Simulation summary

Rh4ZnIn3 (space group P4/mmm) by DFT-r2SCAN => imaginary part of the interband dielectric function at 3 eV 9.9, imaginary part of the interband dielectric function at 5 eV 7.6
AuZn2Ga (space group P21/m) by DFT-r2SCAN => imaginary part of the interband dielectric function at 0.5 eV 59, imaginary part of the interband dielectric function at 0.75 eV 60, imaginary part of the interband dielectric function at 1 eV 47, imaginary part of the interband dielectric function at 1.25 eV 37, imaginary part of the interband dielectric function at 1.5 eV 35, imaginary part of the interband dielectric function at 2 eV 26
Ni2NbAl (space group P63/mmc) by DFT-r2SCAN => imaginary part of the interband dielectric function at 0.5 eV 18, imaginary part of the interband dielectric function at 0.75 eV 25, imaginary part of the interband dielectric function at 1 eV 31, imaginary part of the interband dielectric function at 1.25 eV 19, imaginary part of the interband dielectric function at 1.5 eV 14, imaginary part of the interband dielectric function at 2 eV 36
Sr3Ga3Al2 (space group Cmcm) by DFT-r2SCAN => imaginary part of the interband dielectric function at 0.5 eV 28, imaginary part of the interband dielectric function at 0.75 eV 22, imaginary part of the interband dielectric function at 1 eV 20, imaginary part of the interband dielectric function at 1.25 eV 25, imaginary part of the interband dielectric function at 1.5 eV 23, imaginary part of the interband dielectric function at 2 eV 25
La8IrZn2 (space group C2/m) by DFT-r2SCAN => imaginary part of the interband dielectric function at 3 eV 11, imaginary part of the interband dielectric function at 5 eV 5.3
Sc2RhB6 (space group Pbam) by DFT-r2SCAN => imaginary part of the interband dielectric function at 3 eV 15, imaginary part of the interband dielectric function at 5 eV 8.4
YScPd6 (space group P4/mmm) by DFT-r2SCAN => imaginary part of the interband dielectric function at 3 eV 16, imaginary part of the interband dielectric function at 5 eV 8.7
Mg3RhCu (space group Cmcm) by DFT-r2SCAN => imaginary part of the interband dielectric function at 0.5 eV 100, imaginary part of the interband dielectric function at 0.75 eV 46, imaginary part of the interband dielectric function at 1 eV 22, imaginary part of the interband dielectric function at 1.25 eV 13, imaginary part of the interband dielectric function at 1.5 eV 11, imaginary part of the interband dielectric function at 2 eV 11
ScMgRh4 (space group F-43m) by DFT-r2SCAN => imaginary part of the interband dielectric function at 0.5 eV 73, imaginary part of the interband dielectric function at 0.75 eV 77, imaginary part of the interband dielectric function at 1 eV 72, imaginary part of the interband dielectric function at 1.25 eV 45, imaginary part of the interband dielectric function at 1.5 eV 44, imaginary part of the interband dielectric function at 2 eV 29
SrIrSb (space group C2/m) by r2SCAN+rVV10 => imaginary part of the interband dielectric function at 0.5 eV 19, imaginary part of the interband dielectric function at 0.75 eV 16, imaginary part of the interband dielectric function at 1 eV 19, imaginary part of the interband dielectric function at 1.25 eV 22, imaginary part of the interband dielectric function at 1.5 eV 21, imaginary part of the interband dielectric function at 2 eV 15
Sr2RhPtZn (space group Imm2) by DFT-r2SCAN => imaginary part of the interband dielectric function at 0.5 eV 31, imaginary part of the interband dielectric function at 0.75 eV 27, imaginary part of the interband dielectric function at 1 eV 18, imaginary part of the interband dielectric function at 1.25 eV 16, imaginary part of the interband dielectric function at 1.5 eV 18, imaginary part of the interband dielectric function at 2 eV 12
Ni3Ru2Ir4 (space group C2/m) by DFT-r2SCAN => imaginary part of the interband dielectric function at 0.5 eV 169, imaginary part of the interband dielectric function at 0.75 eV 109, imaginary part of the interband dielectric function at 1 eV 83, imaginary part of the interband dielectric function at 1.25 eV 70, imaginary part of the interband dielectric function at 1.5 eV 67, imaginary part of the interband dielectric function at 2 eV 46
NpAm2O6 (space group P-3m1) by r2SCAN+U => imaginary part of the interband dielectric function at 3 eV 0.94, imaginary part of the interband dielectric function at 5 eV 4.0
Y2Zn3Ge4 (space group Cmce) by DFT-r2SCAN => imaginary part of the interband dielectric function at 0.5 eV 91, imaginary part of the interband dielectric function at 0.75 eV 43, imaginary part of the interband dielectric function at 1 eV 33, imaginary part of the interband dielectric function at 1.25 eV 34, imaginary part of the interband dielectric function at 1.5 eV 32, imaginary part of the interband dielectric function at 2 eV 25
Sr2Cu2Sn (space group Immm) by DFT-r2SCAN => imaginary part of the interband dielectric function at 3 eV 8.2, imaginary part of the interband dielectric function at 5 eV 5.4
TaNb2W3Mo6 (space group Immm) by DFT-r2SCAN => imaginary part of the interband dielectric function at 0.5 eV 42, imaginary part of the interband dielectric function at 0.75 eV 33, imaginary part of the interband dielectric function at 1 eV 34, imaginary part of the interband dielectric function at 1.25 eV 35, imaginary part of the interband dielectric function at 1.5 eV 34, imaginary part of the interband dielectric function at 2 eV 21
DyAl3 (space group R-3m) by DFT-r2SCAN => imaginary part of the interband dielectric function at 0.5 eV 57, imaginary part of the interband dielectric function at 0.75 eV 37, imaginary part of the interband dielectric function at 1 eV 30, imaginary part of the interband dielectric function at 1.25 eV 32, imaginary part of the interband dielectric function at 1.5 eV 33, imaginary part of the interband dielectric function at 2 eV 28
AuAsTe2 (space group P4/mmm) by r2SCAN+rVV10 => imaginary part of the interband dielectric function at 3 eV 9.1, imaginary part of the interband dielectric function at 5 eV 3.3
LaZnBi2 (space group I4/mmm) by r2SCAN+rVV10 => imaginary part of the interband dielectric function at 3 eV 19, imaginary part of the interband dielectric function at 5 eV 6.1
Y2IrPdIn4 (space group Amm2) by DFT-r2SCAN => imaginary part of the interband dielectric function at 0.5 eV 48, imaginary part of the interband dielectric function at 0.75 eV 34, imaginary part of the interband dielectric function at 1 eV 31, imaginary part of the interband dielectric function at 1.25 eV 21, imaginary part of the interband dielectric function at 1.5 eV 21, imaginary part of the interband dielectric function at 2 eV 18
Fe3Ge (space group Pm-3m) by DFT-r2SCAN => imaginary part of the interband dielectric function at 0.5 eV 45, imaginary part of the interband dielectric function at 0.75 eV 39, imaginary part of the interband dielectric function at 1 eV 31, imaginary part of the interband dielectric function at 1.25 eV 26, imaginary part of the interband dielectric function at 1.5 eV 22, imaginary part of the interband dielectric function at 2 eV 22
V2MnCo9 (space group P4/mmm) by DFT-r2SCAN => imaginary part of the interband dielectric function at 0.5 eV 71, imaginary part of the interband dielectric function at 0.75 eV 63, imaginary part of the interband dielectric function at 1 eV 57, imaginary part of the interband dielectric function at 1.25 eV 57, imaginary part of the interband dielectric function at 1.5 eV 44, imaginary part of the interband dielectric function at 2 eV 31
Ba3CaZn4 (space group P4/mmm) by DFT-r2SCAN => imaginary part of the interband dielectric function at 3 eV 4.0, imaginary part of the interband dielectric function at 5 eV 2.9
La2RuCu2 (space group C2/m) by DFT-r2SCAN => imaginary part of the interband dielectric function at 0.5 eV 57, imaginary part of the interband dielectric function at 0.75 eV 40, imaginary part of the interband dielectric function at 1 eV 32, imaginary part of the interband dielectric function at 1.25 eV 28, imaginary part of the interband dielectric function at 1.5 eV 30, imaginary part of the interband dielectric function at 2 eV 23
Sr2AlGe (space group Amm2) by DFT-r2SCAN => imaginary part of the interband dielectric function at 0.5 eV 1.9, imaginary part of the interband dielectric function at 0.75 eV 5.2, imaginary part of the interband dielectric function at 1 eV 8.8, imaginary part of the interband dielectric function at 1.25 eV 13, imaginary part of the interband dielectric function at 1.5 eV 13, imaginary part of the interband dielectric function at 2 eV 15
La4RuZn (space group C2/c) by DFT-r2SCAN => imaginary part of the interband dielectric function at 3 eV 12, imaginary part of the interband dielectric function at 5 eV 6.4
Hf4Ni3Rh (space group Pmm2) by DFT-r2SCAN => imaginary part of the interband dielectric function at 0.5 eV 79, imaginary part of the interband dielectric function at 0.75 eV 57, imaginary part of the interband dielectric function at 1 eV 45, imaginary part of the interband dielectric function at 1.25 eV 30, imaginary part of the interband dielectric function at 1.5 eV 24, imaginary part of the interband dielectric function at 2 eV 19
Ag4AuSn (space group Amm2) by DFT-r2SCAN => imaginary part of the interband dielectric function at 3 eV 6.7, imaginary part of the interband dielectric function at 5 eV 4.3
Ra3Bi2MgO9 (space group P-3m1) by DFT-r2SCAN => imaginary part of the interband dielectric function at 0.5 eV 2.4, imaginary part of the interband dielectric function at 0.75 eV 2.2, imaginary part of the interband dielectric function at 1 eV 2.1, imaginary part of the interband dielectric function at 1.25 eV 2.0, imaginary part of the interband dielectric function at 1.5 eV 2.0, imaginary part of the interband dielectric function at 2 eV 1.7
ScNiAl3 (space group P21/m) by DFT-r2SCAN => imaginary part of the interband dielectric function at 0.5 eV 56, imaginary part of the interband dielectric function at 0.75 eV 35, imaginary part of the interband dielectric function at 1 eV 24, imaginary part of the interband dielectric function at 1.25 eV 22, imaginary part of the interband dielectric function at 1.5 eV 24, imaginary part of the interband dielectric function at 2 eV 20
Sr4MgZn2 (space group R-3m) by DFT-r2SCAN => imaginary part of the interband dielectric function at 3 eV 5.3, imaginary part of the interband dielectric function at 5 eV 2.6
ScHf3Pd4 (space group Pm) by DFT-r2SCAN => imaginary part of the interband dielectric function at 0.5 eV 80, imaginary part of the interband dielectric function at 0.75 eV 50, imaginary part of the interband dielectric function at 1 eV 31, imaginary part of the interband dielectric function at 1.25 eV 27, imaginary part of the interband dielectric function at 1.5 eV 22, imaginary part of the interband dielectric function at 2 eV 17